Computed values

r2SCAN predicts that an In atom (bonded to 6 O; 2.71 Å from the defect) at an O vacancy holding one H (charge +1; as H on metal; the missing O was bonded to 2 In and 2 Zn; nearest metals Zn at 2.2 Å, In at 2.2 Å, Zn at 2.6 Å, Zn at 2.6 Å and In at 2.7 Å) in amorphous In-Ga-Zn oxide (In:Ga:Zn = 5:1:6) (remark: not checked against measurements; a learned potential made the glass; without the cell's charged background, about 0.2 eV higher per unit of positive charge; with the core hole its sign may differ) has an initial-state In 1s binding-energy shift (relative to its element's mean in the defect-free film) of 0.21 eV and an initial-state In 1s binding-energy shift (relative to the same atom without the defect) of 0.04 eV.
r2SCAN predicts that an In atom (bonded to 5 O and 1 H; to 6 O without the defect; 2.31 Å from the defect) at an O vacancy holding one H (charge -1; as H on metal; the missing O was bonded to 1 In, 2 Ga and 1 Zn; nearest metals Ga at 1.8 Å, Ga at 2.1 Å, In at 2.3 Å, Zn at 2.4 Å and In at 3.7 Å) in InGaZnO4 in the amorphous phase (remark: not checked against measurements; a learned potential made the glass; metals trap two of the electrons, and in HSE06 such forms are almost never as stable as charge +1; without the cell's charged background, about 0.2 eV higher per unit of positive charge; with the core hole its sign may differ) has an initial-state In 1s binding-energy shift (relative to its element's mean in the defect-free film) of 0.53 eV and an initial-state In 1s binding-energy shift (relative to the same atom without the defect) of 0.51 eV.
r2SCAN predicts that an In atom (bonded to 6 O; 2.70 Å from the defect) at interstitial H (charge +1; as a hydroxyl; nearest metals Ga at 2.4 Å, In at 2.7 Å, Ga at 3.0 Å, Ga at 3.0 Å and In at 3.1 Å) in amorphous In-Ga oxide (In:Ga = 1:1) (remark: not checked against measurements; a learned potential made the glass; without the cell's charged background, about 0.2 eV higher per unit of positive charge; with the core hole its sign may differ) has an initial-state In 1s binding-energy shift (relative to its element's mean in the defect-free film) of -0.46 eV and an initial-state In 1s binding-energy shift (relative to the same atom without the defect) of -0.15 eV.
r2SCAN predicts that an In atom (bonded to 6 O; 3.43 Å from the defect) at an O vacancy (charge +2; the missing O was bonded to 3 In; nearest metals In at 2.2 Å, In at 2.2 Å, In at 2.7 Å, In at 3.4 Å and In at 3.6 Å) in a-InGaZnO (In:Ga:Zn = 3:1:1) (remark: not checked against measurements; a learned potential made the glass; includes a lasting rearrangement of the glass; without the cell's charged background, about 0.2 eV higher per unit of positive charge; with the core hole its sign may differ) has an initial-state In 1s binding-energy shift (relative to its element's mean in the defect-free film) of 0.29 eV and an initial-state In 1s binding-energy shift (relative to the same atom without the defect) of 0.20 eV.
r2SCAN gives an In atom (bonded to 5 O; 3.15 Å from the defect) at interstitial H (charge -1; as H on metal; nearest metals Zn at 1.8 Å, In at 1.9 Å, Ga at 2.9 Å, Zn at 3.1 Å and In at 3.1 Å) in amorphous In-Ga-Zn oxide (In:Ga:Zn = 3:2:1) (remark: not checked against measurements; a learned potential made the glass; usually not the lowest form at this charge; without the cell's charged background, about 0.2 eV higher per unit of positive charge; with the core hole its sign may differ) an initial-state In 1s binding-energy shift (relative to its element's mean in the defect-free film) of 0.12 eV and an initial-state In 1s binding-energy shift (relative to the same atom without the defect) of -0.10 eV.
r2SCAN predicts that an In atom (with a share of the trapped electrons; neighbours O at 2.19, 2.25, 2.25, 2.28 and 2.31 Å; nearest metal Ga at 2.76 Å; 1.67 Å from the defect) at an O vacancy (charge 0; the missing O was bonded to 1 In, 2 Ga and 1 Zn; nearest metals Ga at 1.6 Å, In at 1.7 Å, Ga at 2.5 Å, Zn at 2.6 Å and In at 3.8 Å) in a-InGaZnO (In:Ga:Zn = 1:2:1) (remark: not checked against measurements; a learned potential made the glass; with the core hole its sign may differ) has an initial-state In 1s binding-energy shift (relative to its element's mean in the defect-free film) of 0.09 eV and an initial-state In 1s binding-energy shift (relative to the same atom without the defect) of 0.34 eV.
r2SCAN predicts that an In atom (bonded to 4 O; 3.56 Å from the defect) at interstitial H (charge +1; as a hydroxyl; nearest metals Zn at 2.3 Å, In at 2.5 Å, Zn at 2.6 Å, In at 2.7 Å and Zn at 3.2 Å) in a-InGaZnO (In:Ga:Zn = 1:1:2) (remark: not checked against measurements; a learned potential made the glass; without the cell's charged background, about 0.2 eV higher per unit of positive charge; with the core hole its sign may differ) has an initial-state In 1s binding-energy shift (relative to its element's mean in the defect-free film) of 0.34 eV and an initial-state In 1s binding-energy shift (relative to the same atom without the defect) of 0.09 eV.
r2SCAN predicts that an In atom (bonded to 6 O; 2.68 Å from the defect) at interstitial H (charge -1; as a hydroxyl; nearest metals Zn at 2.4 Å, Zn at 2.7 Å, In at 2.7 Å, In at 2.7 Å and In at 2.8 Å) in a-InGaZnO (In:Ga:Zn = 1:3:6) (remark: not checked against measurements; a learned potential made the glass; metals trap two of the electrons, and in HSE06 such forms are almost never as stable as charge +1; includes a lasting rearrangement of the glass; without the cell's charged background, about 0.2 eV higher per unit of positive charge; with the core hole its sign may differ) has an initial-state In 1s binding-energy shift (relative to its element's mean in the defect-free film) of 0.21 eV and an initial-state In 1s binding-energy shift (relative to the same atom without the defect) of -0.23 eV.
r2SCAN predicts that an In atom (bonded to 5 O and 1 H; to 6 O without the defect; 2.12 Å from the defect) at an O vacancy holding one H (charge -1; as H on metal; the missing O was bonded to 4 In; nearest metals In at 1.7 Å, In at 1.9 Å, In at 2.2 Å, In at 3.1 Å and In at 3.7 Å) in a-InGaZnO (In:Ga:Zn = 10:1:1) (remark: not checked against measurements; a learned potential made the glass; it may ionize in a larger cell; metals trap two of the electrons, and in HSE06 such forms are almost never as stable as charge +1; without the cell's charged background, about 0.2 eV higher per unit of positive charge; with the core hole its sign may differ) has an initial-state In 1s binding-energy shift (relative to its element's mean in the defect-free film) of 0.27 eV and an initial-state In 1s binding-energy shift (relative to the same atom without the defect) of 0.41 eV.
r2SCAN predicts that an In atom (bonded to 6 O; 2.89 Å from the defect) at interstitial H (charge -1; as a hydroxyl; nearest metals In at 2.8 Å, In at 2.8 Å, In at 2.9 Å, In at 3.0 Å and In at 3.1 Å) in a-InGaZnO (In:Ga:Zn = 2:1:1) (remark: not checked against measurements; a learned potential made the glass; it may ionize in a larger cell; metals trap two of the electrons, and in HSE06 such forms are almost never as stable as charge +1; includes a lasting rearrangement of the glass; without the cell's charged background, about 0.2 eV higher per unit of positive charge; with the core hole its sign may differ) has an initial-state In 1s binding-energy shift (relative to its element's mean in the defect-free film) of -0.37 eV and an initial-state In 1s binding-energy shift (relative to the same atom without the defect) of 0.23 eV.
r2SCAN predicts that an In atom (bonded to 5 O; to 6 O without the defect; 3.03 Å from the defect) at an O vacancy (charge +2; the missing O was bonded to 4 In; nearest metals In at 1.9 Å, In at 2.3 Å, In at 2.6 Å, In at 2.8 Å and In at 3.0 Å) in In2O3 in the amorphous phase (remark: not checked against measurements; a learned potential made the glass; without the cell's charged background, about 0.2 eV higher per unit of positive charge; with the core hole its sign may differ) has an initial-state In 1s binding-energy shift (relative to its element's mean in the defect-free film) of 0.21 eV and an initial-state In 1s binding-energy shift (relative to the same atom without the defect) of 0.41 eV.
r2SCAN gives an In atom (with a share of the trapped electrons; neighbours O at 2.15, 2.20, 2.24, 2.25 and 2.27 Å; nearest metal In at 3.13 Å; 1.78 Å from the defect) at an O vacancy (charge 0; the missing O was bonded to 3 In; nearest metals In at 1.8 Å, In at 1.8 Å, In at 2.1 Å, Ga at 3.6 Å and Zn at 3.7 Å) in a-InGaZnO (In:Ga:Zn = 3:1:2) (remark: not checked against measurements; a learned potential made the glass; with the core hole its sign may differ) an initial-state In 1s binding-energy shift (relative to its element's mean in the defect-free film) of 0.46 eV and an initial-state In 1s binding-energy shift (relative to the same atom without the defect) of 0.68 eV.
r2SCAN predicts that an In atom (bonded to 5 O; 3.82 Å from the defect) at interstitial H (charge -1; as a hydroxyl; nearest metals Zn at 2.4 Å, Ga at 2.5 Å, Ga at 2.6 Å, In at 2.8 Å and Ga at 2.8 Å) in a-InGaZnO (In:Ga:Zn = 2:1:2) (remark: not checked against measurements; a learned potential made the glass; the structure isn't a minimum in HSE06; it may ionize in a larger cell; metals trap two of the electrons, and in HSE06 such forms are almost never as stable as charge +1; includes a lasting rearrangement of the glass; without the cell's charged background, about 0.2 eV higher per unit of positive charge; with the core hole its sign may differ) has an initial-state In 1s binding-energy shift (relative to its element's mean in the defect-free film) of -0.13 eV and an initial-state In 1s binding-energy shift (relative to the same atom without the defect) of 0.19 eV.
r2SCAN predicts that an In atom (bonded to 6 O; 3.90 Å from the defect) at interstitial H (charge -1; as H on metal; nearest metals Zn at 1.7 Å, Zn at 1.8 Å, Zn at 1.9 Å, In at 3.3 Å and In at 3.3 Å) in a-InGaZnO (In:Ga:Zn = 5:1:3) (remark: not checked against measurements; a learned potential made the glass; usually not the lowest form at this charge; without the cell's charged background, about 0.2 eV higher per unit of positive charge; with the core hole its sign may differ) has an initial-state In 1s binding-energy shift (relative to its element's mean in the defect-free film) of -0.03 eV and an initial-state In 1s binding-energy shift (relative to the same atom without the defect) of -0.18 eV.
r2SCAN predicts that an In atom (bonded to 5 O and 1 H; to 6 O without the defect; 1.92 Å from the defect) at an O vacancy holding two H (charge +2; as one H on metal and a hydroxyl; the missing O was bonded to 2 In, 1 Ga and 1 Zn; nearest metals Ga at 1.8 Å, In at 2.2 Å, Zn at 2.5 Å, In at 2.5 Å and In at 3.6 Å) in a-InGaZnO (In:Ga:Zn = 2:3:1) (remark: not checked against measurements; a learned potential made the glass; without the cell's charged background, about 0.2 eV higher per unit of positive charge; with the core hole its sign may differ) has an initial-state In 1s binding-energy shift (relative to its element's mean in the defect-free film) of 0.58 eV and an initial-state In 1s binding-energy shift (relative to the same atom without the defect) of 0.41 eV.
r2SCAN gives an In atom (with a share of the trapped electrons; neighbours O at 2.15, 2.15, 2.22 and 2.30 Å; nearest metal In at 2.98 Å; 1.91 Å from the defect) at an O vacancy (charge 0; the missing O was bonded to 4 In; nearest metals In at 1.7 Å, In at 1.9 Å, In at 2.4 Å, In at 2.7 Å and In at 3.5 Å) in a-InGaZnO (In:Ga:Zn = 4:1:1) (remark: not checked against measurements; a learned potential made the glass; with the core hole its sign may differ) an initial-state In 1s binding-energy shift (relative to its element's mean in the defect-free film) of 0.41 eV and an initial-state In 1s binding-energy shift (relative to the same atom without the defect) of 0.55 eV.